Formula & System & Theory & Remark & Scissile O–O bond length in the transition-state geometry [angstrom] & Lower bound on the wavenumber of the unstable (imaginary) mode at the TS [cm^-1] \\
\hline
Si(110), with one H on each top Si atom & etch step H2O2(g) → H2O (near the surface, with no covalent bond to it) + O (on the site's own Si and its neighbour Si), with the surface's Si-Si (the named bond) parted (the first reaction of H2O2 near the Si-Si chain bond of (*Si)(*SiH)2Si(OH)), 1.25 nm² cell & r2SCAN+rVV10 & a structure isn't fully relaxed & 1.82 & 417 \\